DFT results

trigonal Ga2AgAu2Sc in P-3m1, no. 164, hafnium on the scandium site (Hf_Sc), 1 of 6 replaced by r2SCAN+SOC => density of states within about 0.4 eV of the Fermi energy 0.422 states/eV per atom
cubic CoRuTaMg in F-43m, no. 216, neutral tantalum vacancy (V_Ta), simulation box of 32 atoms by r2SCAN => density of states within about 0.4 eV of the Fermi energy 0.509 states/eV per atom